{"compound": "triclinic ordered In0.625Ga0.375Sb", "space_group": "P1, triclinic", "system": "Sn replacing Ga (site 3 of 3), sublattice concentration 1/6", "method": "PET-MAD-S 1.6 (machine-learned potential)", "substitution energy E_sub [eV]": 0.49}
{"compound": "BeP2", "space_group": "C2/c", "system": "Co substituting for P (site 1 of 5), 1 in 48", "method": "r²SCAN+rVV10", "remark": "doubtful: it includes the strain energy of another functional's geometry", "substitution energy E_sub [eV]": 2.79}
{"compound": "monoclinic In5AlN3As3", "space_group": "Cm, monoclinic", "system": "Se replacing As (site 2 of 3), sublattice concentration 1/9", "method": "DFT-PBEsol", "substitution energy E_sub [eV]": -0.70}
{"compound": "monoclinic Sr3Ag11", "space_group": "C2/m, monoclinic", "system": "La replacing Sr (16-fold site), sublattice concentration 1/6", "method": "DFT-r2SCAN", "remark": "doubtful: it includes the strain energy of another functional's geometry", "substitution energy E_sub [eV]": -0.18}
{"compound": "double perovskite MgLa2HfO6", "system": "S replacing O (site 1 of 3), sublattice concentration 1/24", "method": "MACE-MPA-0 (machine-learned potential)", "substitution energy E_sub [eV]": 4.05}
{"compound": "triclinic BaBiSe3", "space_group": "P-1, triclinic", "system": "Te replacing Se (5-fold site), sublattice concentration 1/18", "method": "DFT-PBEsol", "substitution energy E_sub [eV]": 0.56}
{"compound": "pyrochlore KNbO3", "system": "Cs replacing K, sublattice concentration 1/8", "method": "DFT-r2SCAN", "substitution energy E_sub [eV]": 0.47}
{"compound": "Sr3Cd2P4", "space_group": "C2/m", "system": "Ge substituting for P (8-fold site), 1 in 16", "method": "MS0", "remark": "doubtful: it includes the strain energy of another functional's geometry", "substitution energy E_sub [eV]": 1.18}
{"compound": "tetragonal MgPt5P", "space_group": "P4/mmm, tetragonal", "system": "Se replacing P, sublattice concentration 1/4", "method": "DFT-HSE06", "remark": "doubtful: it includes the strain energy of another functional's geometry", "substitution energy E_sub [eV]": 2.02}
{"compound": "Sr4MgZn3", "space_group": "Pmm2", "system": "Y substituting for Sr (next to 2 Mg and 5 Zn), 1 in 16", "method": "DFT-HSE06", "substitution energy E_sub [eV]": 0.25}
{"compound": "tetragonal CdAl2Te4", "space_group": "P-42m, tetragonal", "system": "Zn replacing Al, sublattice concentration 1/8", "method": "DFT-r2SCAN", "substitution energy E_sub [eV]": 0.98}
{"compound": "orthorhombic ZnGa2O4", "space_group": "Imma, orthorhombic", "system": "Mg replacing Zn, sublattice concentration 1/4", "method": "r²SCAN+rVV10", "substitution energy E_sub [eV]": -3.03}